Formula, Case, Theory, Remark, log10 of the uptake rate ratio of W(110) to SiO2 at 150 °C
clean W(110) vs. amorphous SiO2 with 4.1 OH/nm², "initial uptake of bis(cyclopentadienyl)dimethylhafnium after the inhibitor (dimethylamino)trimethylsilane (100 Pa; a full layer wherever it stays), precursor pressure at the surface 10 Pa", transition-state theory on optB88-vdW//r2SCAN+rVV10 (no better than guessing on published processes), "r2SCAN+rVV10 missed its lab check on sticking probabilities; first steps on ideal surfaces, not a film's selectivity; one patch of a glass that a learned potential made; the slab has a lower form; this approach missed its lab check on selectivity; uptake on SiO2 is rough; uptake on W(110) is rough", 8.2